Simulation summary

formula & space group & case & functional & remark & result \\
\hline
Mg2ZnN2 & C2/m, no. 12 & - & r2SCAN+D3(BJ) & doubtful & hole effective mass (harmonic mean over directions) 1.377 m₀ \\
chalcopyrite MgSiP2 & I-42d, no. 122 & -2.25% uniaxial deformation along [001] & r2SCAN & - & energy difference ΔE with respect to the unstrained lattice 1.332 meV per atom; uniaxial normal stress (compression negative) -0.864 GPa \\
MgScPt & Cmcm, no. 63 & - & BEEF-vdW & - & lowest optical phonon frequency at Γ (imaginary shown as negative) 64.88 cm⁻¹ \\
TiNi2 & Fd-3m, no. 227 & -0.8% uniaxial deformation along [001] & HSE06 & - & electronic DOS in a window of about ±0.2 eV centered on the Fermi energy 0.539 states/eV per atom; energy difference ΔE with respect to the unstrained lattice 0.564 meV per atom; uniaxial normal stress (compression negative) -1.870 GPa \\